Simulation summary

When gas-phase dissociative attachment (e + GeCl₂(PH₃) → PH₃ + GeCl₂⁻) is calculated with r2SCAN-D4//ωB97X-D3(BJ) (remark: not checked against measurements), the thermodynamic energy threshold E_thr at 0 K is -1.07 eV. When dissociative attachment of an electron to the isolated 1:1 tetrahydrofuran adduct of BCl₃ to give the BCl₃⁻ anion and free THF (thf: tetrahydrofuran) is calculated with ωB97M-V//ωB97X-D3(BJ) (remark: not checked against measurements), the thermodynamic energy threshold E_thr at 0 K is 0.37 eV. When the reaction MoCp(CO)* → Mo(Cp)* + CO* on Mo(321) is calculated with RPBE//rev-vdW-DF2 (remark: the barrier may be far too high, as the path may not begin at the reactant's lowest pose), the intrinsic activation energy of the surface step, from the adsorbed reactant is 1.31 eV. When the reaction C-H* + RuO4 → C-(RuO4·H)* at a full inhibitor layer of butyltrihydroxysilane (bound by Si(nBu)(OH)3 → SiC4H11O3* + H*; 2.8 per nm²) on methylated amorphous SiO2 (a model of SiOCH), with 2.8 Si-CH3 and 1.4 OH per nm² (1.45 nm² cell) is calculated with ωB97M-V//r2SCAN+rVV10 (remark: not checked against measurements; an unconfirmed saddle; one patch of a glass that a learned potential made; the slab may have a lower form), the energy of the transition state with respect to the separated reactants is 0.99 eV, the activation barrier relative to the adsorbed state is 1.49 eV and the inhibitor-induced shift in transition-state energy (inhibited minus uninhibited surface, each at its best site) is 0.20 eV. When the band of the Ge-H stretch of GeH bonded to three Ge (one mode per cell) at the reacting site after the step Ge-H* + HfCl4 → Ge-HfCl3* + HCl on Ge(100)-(2×1) with the dangling bond of each dimer atom saturated by H (cell area 1.3 nm²) is calculated with r2SCAN+rVV10 (remark: not checked against measurements; this method's intensities are noisy on Si and Ge, and weak ones by twofold or more; the product may have lower forms), the infrared intensity I⊥ (per cell, field perpendicular to the surface plane) is 16 km/mol. We ran r2SCAN-D4//ωB97X-D3(BJ) on gaseous PH2 (name: phosphorus dihydride) (remark: not checked against measurements) and found that its vertical ionization energy is 10.16 eV, its adiabatic ionisation energy is 10.16 eV, its vertical electron affinity (VEA) is 1.11 eV, its adiabatic electron affinity is 1.12 eV and its VDE of the anion is 1.11 eV. When an I atom (bonded to Hf, and to 2 Ru of the surface; one of 2 alike) of intact adsorbed HfI4 on clean RuAl(110) slab (at a coverage of 1.00/nm²) is calculated with r2SCAN ΔSCF on r2SCAN+rVV10 geometries (remark: its lab check passed, but had no case like this; partly dissociated, with a bond stretched by over 18%), the I 3d5/2 binding energy (referenced to the Fermi level, calibrated to one measured line) is 619.86 eV. When CHCO(ads) → CHC(ads) + O(ads) on the Ni(111) surface is calculated with RPBE//rev-vdW-DF2 (remark: not checked against measurements), the ΔE of reaction with adsorbates at infinite separation is 0.10 eV.